## Ca-Zn-Ga-Al compound Ca2Zn4GaAl3 (space group P-4m2)
r²SCAN results
ωp: 6.16 eV
RMS Fermi velocity: 9.04 ×10⁵ m/s
ρ0 × λ: 12.1 ×10⁻¹⁶ Ω m²
min. plasma freq.: 5.81 eV
maximum Drude plasma frequency: 6.32 eV
ρλ product along the best axis: 11.4 ×10⁻¹⁶ Ω m²

## La3CSb (space group Cmcm)
r2SCAN+rVV10 results
ωp: 1.68 eV
RMS Fermi velocity: 2.18 ×10⁵ m/s
ρ0 × λ: 41.6 ×10⁻¹⁶ Ω m²
min. plasma freq.: 1.32 eV
maximum Drude plasma frequency: 1.84 eV
ρλ product along the best axis: 35.0 ×10⁻¹⁶ Ω m²

## Ba-Sr-Bi compound BaSrBi (space group P4/nmm)
r2SCAN+rVV10 results
ωp: 0.24 eV
RMS Fermi velocity: 1.94 ×10⁵ m/s
min. plasma freq.: 0.16 eV
maximum Drude plasma frequency: 0.27 eV

## D019 trinickel aluminide
r²SCAN results
ωp: 2.69 eV
RMS Fermi velocity: 2.10 ×10⁵ m/s
ρ0 × λ: 15.9 ×10⁻¹⁶ Ω m²
min. plasma freq.: 1.95 eV
maximum Drude plasma frequency: 3.75 eV
ρλ product along the best axis: 8.84 ×10⁻¹⁶ Ω m²

## Ca-Mg-Ni compound CaMg7Ni5 (space group Imm2)
r²SCAN results
ωp: 3.89 eV
RMS Fermi velocity: 4.40 ×10⁵ m/s
ρ0 × λ: 15.3 ×10⁻¹⁶ Ω m²
min. plasma freq.: 3.12 eV
maximum Drude plasma frequency: 4.54 eV
ρλ product along the best axis: 11.9 ×10⁻¹⁶ Ω m²

## Ti4Nb2Ge3N3 (space group C2/c)
r²SCAN results
ωp: 3.98 eV
RMS Fermi velocity: 4.11 ×10⁵ m/s
ρ0 × λ: 14.4 ×10⁻¹⁶ Ω m²
min. plasma freq.: 2.74 eV
maximum Drude plasma frequency: 4.51 eV
ρλ product along the best axis: 11.6 ×10⁻¹⁶ Ω m²

## Ba-Sr-Mg compound BaSr5Mg6 (space group Cmmm)
r²SCAN results
ωp: 3.42 eV
RMS Fermi velocity: 4.32 ×10⁵ m/s
ρ0 × λ: 20.4 ×10⁻¹⁶ Ω m²
min. plasma freq.: 3.12 eV
maximum Drude plasma frequency: 3.70 eV
ρλ product along the best axis: 18.7 ×10⁻¹⁶ Ω m²

## LaIn3Te4 (lanthanum indium telluride) (space group R-3m)
r2SCAN+rVV10 results
ωp: 1.56 eV
RMS Fermi velocity: 4.05 ×10⁵ m/s
ρ0 × λ: 87.3 ×10⁻¹⁶ Ω m²
min. plasma freq.: 0.72 eV
maximum Drude plasma frequency: 1.85 eV
ρλ product along the best axis: 64.1 ×10⁻¹⁶ Ω m²

## Na-Li-In compound NaLi2In6 (space group Immm)
r²SCAN results
ωp: 4.78 eV
RMS Fermi velocity: 9.27 ×10⁵ m/s
ρ0 × λ: 22.4 ×10⁻¹⁶ Ω m²
min. plasma freq.: 2.68 eV
maximum Drude plasma frequency: 7.19 eV
ρλ product along the best axis: 11.5 ×10⁻¹⁶ Ω m²

## MgZn2-type YbCd2
r²SCAN results
ωp: 3.63 eV
RMS Fermi velocity: 4.30 ×10⁵ m/s
ρ0 × λ: 17.4 ×10⁻¹⁶ Ω m²
min. plasma freq.: 3.33 eV
maximum Drude plasma frequency: 3.77 eV
ρλ product along the best axis: 16.4 ×10⁻¹⁶ Ω m²

## Ca-Ni-Sn compound Ca2Ni2Sn3 (space group C2/m)
r²SCAN results
ωp: 4.11 eV
RMS Fermi velocity: 5.48 ×10⁵ m/s
ρ0 × λ: 16.9 ×10⁻¹⁶ Ω m²
min. plasma freq.: 3.74 eV
maximum Drude plasma frequency: 4.57 eV
ρλ product along the best axis: 13.5 ×10⁻¹⁶ Ω m²

## Ca2RhZn2 (space group Immm)
r²SCAN results
ωp: 4.38 eV
RMS Fermi velocity: 5.88 ×10⁵ m/s
ρ0 × λ: 16.1 ×10⁻¹⁶ Ω m²
min. plasma freq.: 3.27 eV
maximum Drude plasma frequency: 5.67 eV
ρλ product along the best axis: 10.3 ×10⁻¹⁶ Ω m²

## Y-Mg-Zn compound YMg3Zn (space group P2_1/m)
r²SCAN results
ωp: 4.27 eV
RMS Fermi velocity: 5.47 ×10⁵ m/s
ρ0 × λ: 15.9 ×10⁻¹⁶ Ω m²
min. plasma freq.: 3.03 eV
maximum Drude plasma frequency: 5.47 eV
ρλ product along the best axis: 10.1 ×10⁻¹⁶ Ω m²

## YMnB (yttrium manganese boride) (space group P4/nmm)
r2SCAN+rVV10 results
ωp: 3.60 eV
RMS Fermi velocity: 3.91 ×10⁵ m/s
ρ0 × λ: 15.7 ×10⁻¹⁶ Ω m²
min. plasma freq.: 3.31 eV
maximum Drude plasma frequency: 3.73 eV
ρλ product along the best axis: 14.1 ×10⁻¹⁶ Ω m²

## La-In-Al compound La8In2Al (space group C2/m)
r²SCAN results
ωp: 2.06 eV
RMS Fermi velocity: 2.35 ×10⁵ m/s
ρ0 × λ: 29.4 ×10⁻¹⁶ Ω m²
min. plasma freq.: 1.90 eV
maximum Drude plasma frequency: 2.32 eV
ρλ product along the best axis: 24.6 ×10⁻¹⁶ Ω m²

## Co-Ga-Sn compound Co2Ga2Sn (space group P-3m1)
r²SCAN results
ωp: 3.34 eV
RMS Fermi velocity: 3.46 ×10⁵ m/s
ρ0 × λ: 16.3 ×10⁻¹⁶ Ω m²
min. plasma freq.: 3.29 eV
maximum Drude plasma frequency: 3.37 eV
ρλ product along the best axis: 16.0 ×10⁻¹⁶ Ω m²

## Mg-Ag-Ga compound Mg3Ag4Ga (space group Immm)
r²SCAN results
ωp: 7.22 eV
RMS Fermi velocity: 11.6 ×10⁵ m/s
ρ0 × λ: 11.4 ×10⁻¹⁶ Ω m²
min. plasma freq.: 6.95 eV
maximum Drude plasma frequency: 7.48 eV
ρλ product along the best axis: 10.6 ×10⁻¹⁶ Ω m²

## La-Ir-Ag-Ga compound La2IrAgGa (space group P2_1/m)
r²SCAN results
ωp: 2.85 eV
RMS Fermi velocity: 3.31 ×10⁵ m/s
ρ0 × λ: 21.8 ×10⁻¹⁶ Ω m²
min. plasma freq.: 2.43 eV
maximum Drude plasma frequency: 3.21 eV
ρλ product along the best axis: 17.4 ×10⁻¹⁶ Ω m²

## Li6Sb2S7 (space group C2/m)
r²SCAN results
ωp: 1.44 eV
RMS Fermi velocity: 5.12 ×10⁵ m/s
ρ0 × λ: 124 ×10⁻¹⁶ Ω m²
min. plasma freq.: 0.80 eV
maximum Drude plasma frequency: 2.16 eV
ρλ product along the best axis: 57.2 ×10⁻¹⁶ Ω m²

## Ca2Ir3Al9 (space group C2/c)
r²SCAN results
ωp: 3.35 eV
RMS Fermi velocity: 4.53 ×10⁵ m/s
ρ0 × λ: 21.5 ×10⁻¹⁶ Ω m²
min. plasma freq.: 2.09 eV
maximum Drude plasma frequency: 3.96 eV
ρλ product along the best axis: 16.4 ×10⁻¹⁶ Ω m²

## Pd8CuAs2 (palladium copper arsenide) (space group Cm)
r²SCAN results
ωp: 3.40 eV
RMS Fermi velocity: 3.92 ×10⁵ m/s
ρ0 × λ: 17.8 ×10⁻¹⁶ Ω m²
min. plasma freq.: 2.88 eV
maximum Drude plasma frequency: 4.12 eV
ρλ product along the best axis: 12.9 ×10⁻¹⁶ Ω m²

## YAg2Sb2 (yttrium silver antimonide) (space group Cmcm)
r²SCAN results
ωp: 4.56 eV
RMS Fermi velocity: 8.30 ×10⁵ m/s
ρ0 × λ: 21.3 ×10⁻¹⁶ Ω m²
min. plasma freq.: 2.77 eV
maximum Drude plasma frequency: 5.42 eV
ρλ product along the best axis: 15.6 ×10⁻¹⁶ Ω m²

## Fe-Ga compound Fe3Ga (space group I4/mmm)
r²SCAN results
ωp: 6.23 eV
RMS Fermi velocity: 6.04 ×10⁵ m/s
ρ0 × λ: 9.29 ×10⁻¹⁶ Ω m²
min. plasma freq.: 6.13 eV
maximum Drude plasma frequency: 6.43 eV
ρλ product along the best axis: 9.15 ×10⁻¹⁶ Ω m²

## Gd2PCl2 (space group P-3m1)
r2SCAN+rVV10 results
ωp: 3.06 eV
RMS Fermi velocity: 5.48 ×10⁵ m/s
ρ0 × λ: 29.2 ×10⁻¹⁶ Ω m²
min. plasma freq.: 0.51 eV
maximum Drude plasma frequency: 3.73 eV
ρλ product along the best axis: 19.7 ×10⁻¹⁶ Ω m²

## Y2InAs (space group R-3m)
r2SCAN+rVV10 results
ωp: 3.92 eV
RMS Fermi velocity: 6.30 ×10⁵ m/s
ρ0 × λ: 20.9 ×10⁻¹⁶ Ω m²
min. plasma freq.: 3.08 eV
maximum Drude plasma frequency: 4.28 eV
ρλ product along the best axis: 17.9 ×10⁻¹⁶ Ω m²

## CaBi2Cu2O4Se2 (space group I4/mmm)
r2SCAN+rVV10 results
ωp: 2.65 eV
RMS Fermi velocity: 3.16 ×10⁵ m/s
ρ0 × λ: 24.2 ×10⁻¹⁶ Ω m²
min. plasma freq.: 1.23 eV
maximum Drude plasma frequency: 3.13 eV
ρλ product along the best axis: 18.1 ×10⁻¹⁶ Ω m²

## Y4AsPS2 (space group P2/m)
r²SCAN results
ωp: 4.76 eV
RMS Fermi velocity: 8.00 ×10⁵ m/s
ρ0 × λ: 18.1 ×10⁻¹⁶ Ω m²
min. plasma freq.: 4.62 eV
maximum Drude plasma frequency: 4.86 eV
ρλ product along the best axis: 17.2 ×10⁻¹⁶ Ω m²

## Ca3Cu2Zn2Si4 (calcium copper zinc silicide) (space group Immm)
r²SCAN results
ωp: 3.72 eV
RMS Fermi velocity: 5.74 ×10⁵ m/s
ρ0 × λ: 21.6 ×10⁻¹⁶ Ω m²
min. plasma freq.: 2.61 eV
maximum Drude plasma frequency: 4.40 eV
ρλ product along the best axis: 16.6 ×10⁻¹⁶ Ω m²

## Mo-Pt-Cu compound MoPt14Cu (space group P4/mmm)
r²SCAN results
ωp: 4.48 eV
RMS Fermi velocity: 3.11 ×10⁵ m/s
ρ0 × λ: 8.87 ×10⁻¹⁶ Ω m²
min. plasma freq.: 3.52 eV
maximum Drude plasma frequency: 4.89 eV
ρλ product along the best axis: 7.92 ×10⁻¹⁶ Ω m²

## Mn-Ni-Al compound MnNi3Al2 (space group P-3m1)
r²SCAN results
ωp: 3.72 eV
RMS Fermi velocity: 3.27 ×10⁵ m/s
ρ0 × λ: 12.8 ×10⁻¹⁶ Ω m²
min. plasma freq.: 3.16 eV
maximum Drude plasma frequency: 3.97 eV
ρλ product along the best axis: 11.3 ×10⁻¹⁶ Ω m²

## Mo2Rh2Pt (space group C2/c)
r²SCAN results
ωp: 3.66 eV
RMS Fermi velocity: 3.04 ×10⁵ m/s
ρ0 × λ: 12.4 ×10⁻¹⁶ Ω m²
min. plasma freq.: 3.33 eV
maximum Drude plasma frequency: 3.91 eV
ρλ product along the best axis: 10.8 ×10⁻¹⁶ Ω m²

## Zr-Pt-Zn compound Zr6PtZn (space group I4/mmm)
r²SCAN results
ωp: 2.86 eV
RMS Fermi velocity: 3.11 ×10⁵ m/s
ρ0 × λ: 20.5 ×10⁻¹⁶ Ω m²
min. plasma freq.: 2.64 eV
maximum Drude plasma frequency: 2.96 eV
ρλ product along the best axis: 18.9 ×10⁻¹⁶ Ω m²